DFT results

formula  system  method  remark  result
β-Si3N4(0001) (NH2: 6.0 nm⁻², NH: 6.0 nm⁻²)  band of the antisymmetric deformation of CH3 bonded to C (4 modes per cell) at the reacting site after the step Ru(dmbd)(CO)3 → Ru(dmbd)(CO)2* + CO (dmbd = 2,3-dimethylbutadiene), computational cell 1.5 nm² in area  PBEsol  not checked against measurements; the product may have lower forms  IR intensity per cell with the field normal to the surface 9.8 km/mol
H-covered Si(111) with one adatom bound to each topmost Si  etch step (*Si)3Si• + C2F6(g) → (*Si)3SiF + CF3(CF2)(g) (the dangling bond taking F from C2F6), simulation box with 1.15 nm² in-plane area  r2SCAN+rVV10  -  outward dipole moment of the cell at the TS relative to the unreacted surface 0.10 e Å; Hirshfeld partial charge on the reacting silicon in the transition state 0.07 e; Hirshfeld partial charge on the reacting fluorine in the transition state -0.16 e; Hirshfeld partial charge on the reacting carbon in the transition state 0.23 e; Δμ_⊥ per cell (outward positive, post-step minus pre-step surface, any gas product gone) -0.12 e Å